r2SCAN+rVV10 run on orthorhombic Pca2_1 ZrO2 with Al and Gd on 6.25% and 6.25% of the cation sites and compensating V_O on 3.12% of the O sites, fully relaxed Zr28Al2Gd2O62 supercell, one special quasi-random structure (remark: a more distorted form of the stress-free polar phase is lower) finished: effective coordination number of O = 3.2, mean bond length of O = 2.120 Å
rev-vdW-DF2 with HSE06 band edges run on periclase (MgO), platinum-on-magnesium substitution (Pt_Mg), chemical potentials referenced to the elemental phases (remark: not checked against measurements) finished: formation energy with Fermi level in mid gap = 7.45 eV, most stable charge with Fermi level in mid gap = 1 e
r2SCAN with HSE06 band edges run on HfZrO4 [P21], As on Hf's site, an ordered alloy (remark: such peaks were too low in GaN; this method missed its lab check on levels) finished: emission peak if radiative (electron capture at charge +1) = 0.98 eV
LAK run on Rh2CaGe2 [I4/mmm, tetragonal], at the r2SCAN equilibrium geometry finished: product ρλ of resistivity and mean free path (constant mean free path, along a) = 21.6 ×10⁻¹⁶ Ω m², product ρλ of resistivity and mean free path (constant mean free path, along c) = 14.2 ×10⁻¹⁶ Ω m², product ρλ of resistivity and mean free path (constant mean free path, from the conductivity's mean over directions) = 18.4 ×10⁻¹⁶ Ω m²
r2SCAN+rVV10//rev-vdW-DF2 run on reaction 7/12 TaSi2(s) + SiH3N(CH3)2(g) → 1/4 Si3N4(s) + 17/12 SiC(s) + 7/12 TaC(s) + 9/2 H2(g) (remark: not checked against measurements) finished: electronic reaction energy = -1.95 eV, reaction free energy with each gas at 1 bar (200 °C) = -4.24 eV, reaction free energy with each gas at 1 bar (300 °C) = -4.56 eV, reaction free energy with each gas at 1 bar (400 °C) = -4.90 eV
HSE06-D3(BJ)//r2SCAN+rVV10 run on amorphous Si3N4 with 4.3 NH2 and 4.3 NH per nm², reaction MoO2Br2 → MoO2Br2* (in which the surface's Si-N bond parts) at a full inhibitor layer of acetylacetone (enol) (bound by Hacac + NH2* → C5H7O2* + NH3; 3.4 per nm²), less one molecule per cell,, 1.16 nm² cell (remark: not checked against measurements; its edge-sharing tetrahedra may be unusually reactive; one patch of a glass that a learned potential made; the slab has a lower form) finished: reaction energy (from the separated reactants to the adsorbed products) = -1.16 eV
transition-state theory on PBEsol run on Rh adatom (single) on Rh(111), top layer Rh_3Mo in composition (remark: not checked against measurements; the added element's arrangement is assumed) finished: rate per path of hopping in the easiest direction (25 °C) = 0.013 s⁻¹, rate per path of hopping in the easiest direction (100 °C) = 9.5 s⁻¹, rate per path of hopping in the easiest direction (250 °C) = 18000 s⁻¹, rate per path of hopping in the easiest direction (400 °C) = 1.1e+06 s⁻¹
ωB97M-V with measured sublimation enthalpies run on reaction MoCp(CO)2(NO)(g) + 2 O2(g) → Mo(s) + 7 CO(g) + 5/2 H2(g) + 1/2 N2(g) (remark: this method missed its lab check) finished: reaction enthalpy at 298 K = -6.21 eV
LDA run on HfO2 in the tetragonal P42/nmc structure with Ca replacing 9.38% of the cations, charge-balanced by vacancies on 4.69% of the O sites, fully relaxed Hf29Ca3O61 supercell, one special quasi-random structure (remark: not checked against measurements; the tetragonal cell is distorted, and is tetragonal only on average; nearer to cubic than to tetragonal) finished: shortest edge of the pseudocubic cell = 5.043 Å, middle edge of the pseudocubic cell = 5.055 Å, longest edge of the pseudocubic cell = 5.060 Å
r2SCAN+rVV10 run on Mn substitutional at the W site of freestanding single-layer 2H-WSe2 (remark: a lower bound, as the guest's own compounds aren't counted; not checked against measurements) finished: formation energy when neutral (W-rich, with Mn from α-Mn) = 1.37 eV, formation energy when neutral (Se-rich, with Mn from α-Mn) = -0.26 eV
harmonic transition-state theory on RPBE//rev-vdW-DF2 run on CHNH(a) → HCN(a) + H(a) on CoSi(100)-Co/Si finished: log10 of the forward rate constant in s⁻¹ (200 °C) = -3.7, log10 of the forward rate constant in s⁻¹ (300 °C) = -0.9, log10 of the forward rate constant in s⁻¹ (400 °C) = 1.2, log10 of the backward rate constant in s⁻¹ (300 °C, per site at unit coverages) = 2.7
r2SCAN+rVV10 run on parallel bilayer of MoSe2 with its upper layer shifted 5/12 of the cell's long diagonal from AbA AbA stacking, sites lettered from the bottom, anions in capitals, AbA BcB is at 1/3 (remark: not checked against measurements) finished: energy relative to AbA BcB stacking = 8.67 meV per unit cell, interlayer spacing between the facing atomic planes = 3.317 Å, electrostatic potential step (vacuum above minus below) = -31.2 mV
r2SCAN+rVV10 run on amorphous Al2O3 surface with an OH density of 7.2 nm⁻², full inhibitor layer of hexamethyldisilazane (bound by SiMe3(NHSiMe3) + H* → SiC3H9* + SiC3H11N), surface cell area 1.11 nm², 2.7 molecules nm⁻² (remark: one patch of a glass that a learned potential made; the slab has a lower form; this layer may not form) finished: mean length of the Si-O bonds to the surface = 1.64 Å, mean Bader charge of a molecule's largest adsorbed fragment = 0.84 e, change in the cell's dipole moment from the uninhibited surface (positive if its positive end points outward) = -0.03 e Å
PBE0-D3(BJ)//ωB97X-D3(BJ) run on the gas-phase ion-pair formation e⁻ + HfOBr → HfO⁺ + Br⁻ + e⁻ (remark: not checked against measurements) finished: thermochemical threshold energy at 0 K = 8.24 eV
HSE06 on r2SCAN+rVV10 geometries run on tetragonal (P42/nmc) Hf0.5Zr0.5O2 with Gd on 6.25% of the cation sites and compensating vacancies on 1.56% of the O sites, clamped to the polar phase's (001) plane at +2% biaxial strain, in its own lowest orientation, one quasi-random Hf15Zr15Gd2O63 cell (remark: not checked against measurements; the tetragonal cell is distorted, and is tetragonal only on average; 4f levels left out) finished: computed band gap (counting any defect levels) = 5.55 eV
HSE06 on r2SCAN geometries run on amorphous indium gallium zinc oxide with an atomic ratio of In:Ga:Zn = 1:1:2, Zn atom (bonded to 4 O; 3.38 Å from the defect) at an O vacancy holding two H (charge 0; as two H on metals; the missing O was bonded to 1 In, 1 Ga and 2 Zn; nearest metals In at 1.9 Å, Zn at 2.4 Å, Zn at 2.4 Å, Ga at 2.7 Å and Zn at 3.4 Å) (remark: such values missed their lab check; a learned potential made the glass; includes a lasting rearrangement of the glass) finished: quadrupole coupling C_Q of ⁶⁷Zn = 33.8 MHz
ωB97M-V//ωB97X-D3(BJ) run on gaseous CH3SSCH2 (remark: not checked against measurements) finished: adiabatic electron affinity = 1.46 eV
RPBE + defect scattering theory run on TiSi2 [Fddd, orthorhombic], zinc-on-silicon substitution (Zn_Si), cell axes in order of increasing length a, b, c (remark: not checked against measurements) finished: residual resistivity in the dilute limit (averaged over directions) = 8.12 μΩ cm per at.%
HSE06-D3(BJ)//r2SCAN+rVV10 run on 4H-SiC(0001), otherwise H-terminated, reaction PH2* → PH* + H* (decomposition of an adsorbed fragment; the group's H moves to a surface Si atom that is two bonds from its site) at two neighbouring top atoms (Si-PH2 and bare Si), A = 0.98 nm² per surface cell (remark: r2SCAN+rVV10 missed its lab check on barriers) finished: activation barrier = 0.39 eV, reverse barrier = 0.74 eV
HSE06 run on bcc K, at the r2SCAN equilibrium geometry finished: product ρλ of resistivity and mean free path (constant mean free path) = 22.9 ×10⁻¹⁶ Ω m²
transition-state theory on RPBE//r2SCAN+rVV10 run on clean Si(001)-(2×1) surface, reaction B2H6(g) → BH3* + BH3* (dissociative adsorption; the two halves go to opposite ends of two neighbouring dimers) at whichever two nearby dimer atoms give the lowest path (bare Si and bare Si), A = 2.36 nm² per surface cell (remark: r2SCAN+rVV10 missed its lab check on barriers) finished: log10 of the rate of crossing the barrier in s⁻¹ (from the gas at 1 Torr, per free site, 400 °C) = -1.6, log10 of the rate of crossing the barrier in s⁻¹ (from the gas at 1 Torr, per free site, 600 °C) = -0.7, log10 of the rate of crossing the barrier in s⁻¹ (from the gas at 1 Torr, per free site, 800 °C) = 0.0, log10 of the rate of crossing the barrier in s⁻¹ (from the gas at 1 Torr, per free site, 1000 °C) = 0.4, log10 of the rate constant of crossing the barrier in s⁻¹ (from an intermediate, 400 °C) = 8.1, log10 of the rate constant of crossing the barrier in s⁻¹ (from an intermediate, 600 °C) = 9.3
rev-vdW-DF2//r2SCAN+rVV10 run on α-AlF3 (01-12) surface with one additional AlF3 unit on it, ligand transfer F* + BCl3 → Cl* + BFCl2, which hands Cl to the added Al atom (originally bonded to 5 F; already with 2 Cl in place of as many F), surface area of 1.92 nm² per cell (remark: not checked against measurements) finished: adsorption energy before reaction (negative if bound) = -0.83 eV
r2SCAN+rVV10 run on N on Cl-saturated Ge(100)-2×1 (one Cl per dimer atom), 0.78 adsorbates per nm² (remark: distant slab atoms move, so it may depend on the cell's size; a bond of the surface opens) finished: shortest bond from adsorbate N to surface Ge = 1.89 Å
harmonic transition-state theory on rev-vdW-DF2 run on the reaction CCHC* → CCC* + H* on Si-terminated TiSi(210) (axes b < c < a) (remark: this method missed its lab check on barriers) finished: log10 of the forward rate constant in s⁻¹ (200 °C) = -2.4, log10 of the forward rate constant in s⁻¹ (300 °C) = 0.4, log10 of the forward rate constant in s⁻¹ (400 °C) = 2.3, log10 of the backward rate constant in s⁻¹ (300 °C, per site at unit coverages) = 4.3
HSE06+D3(BJ) run on near-interfacial H_i defect in the a-HfO2/single-layer MoS2 heterostructure, site in a-HfO2 at 0.2 Å from interface no. 1, bound to 1 O in the +1 state and to 1 Hf in the -1 state (remark: one site in one model; one charge is only metastable; this method missed its lab check; includes rebonding) finished: mass-weighted displacement ΔQ between the charge states (+1/-1) = 18.3 amu^½ Å
PBEsol run on a-SiO2 (4.1 OH/nm²), band of the Si-O stretch of O bonded to Hf and Si (mixed with the Si-O stretch of OH bonded to Si; motion of the slab's own bonds; one mode per cell) at the reacting site before the step O-H* + O-Hf(C5H5)(NMe2)2* → (O)2Hf(C5H5)(NMe2)* + HNMe2 (earlier: HfCp(NMe2)3 binds at O-H and loses NMe2 as HNMe2), in-plane cell area of 1.5 nm² (remark: one small patch, and a learned potential made the glass) finished: mean length of the stretching bonds = 1.626 Å
RPBE//rev-vdW-DF2 run on *Al(CH3)Br2 → *AlBr2 + *CH3 on the Al-terminated (110) facet of Al3Ta (remark: no saddle, and the path may rise further; the top lies below the separated reactants or products) finished: energy of the proposed path's top above the adsorbed reactant = 0.44 eV, energy of the proposed path's top relative to the gas-phase reactant = -0.75 eV
B2GP-PLYP-D3(BJ)//ωB97X-D3(BJ) run on gas-phase MoF2Cl4 fragmenting into MoF2Cl3 and atomic chlorine (remark: not checked against measurements) finished: bond dissociation energy at 0 K = 1.72 eV
ωB97X-D3(BJ) run on gas-phase oxidative addition WCp2 + SiH4 → WH(SiH3)Cp2 finished: Hirshfeld charge on the W in the product = 0.15 e
r2SCAN+rVV10 run on tungsten cluster (n = 2) on a bare AlN(10-10) substrate, best structure from the search, no reaction with the substrate (remark: this method missed its lab check) finished: binding energy per atom against isolated adatoms (positive if bound) = 1.46 eV, energy to detach one atom as an isolated adatom = 2.92 eV, energy per atom relative to the bulk metal = 3.61 eV, binding energy per atom against free atoms (positive if bound) = 4.74 eV
optB88-vdW//rev-vdW-DF2 run on *CH3C(C)CH3 → *CH3C(C)CH2 + *H on Mo5Si3(110) (Si-terminated) (remark: not checked against measurements) finished: reaction energy (each species adsorbed separately) = -0.01 eV
PBE0-D3(BJ) on r2SCAN+rVV10 geometries run on amorphous Sc2O3, reaction Sc-O + H2O → Sc-OH + H-O of one molecule with one Sc-O bond, at one 2.02 Å bond picked for a low transition state, with the attacked Sc bonded to 6 O, and the leaving O to 3 Sc at angles of 98° and 123° to the bond (remark: a learned potential made the glass; the attacked bond doesn't fully break) finished: computed gap of the cell at Γ (at the transition state) = 6.38 eV, computed gap of the cell at Γ (in the product) = 6.41 eV